[DFT-r2SCAN] CaTi₂Ir₂ in I4/mmm, #139: formation energy from the elements = -0.80 eV per atom
[PET-OMat-S (machine-learned potential)] SrLaPd₂Sb₂ in P-3m1, #164: formation energy from the elements = -1.03 eV per atom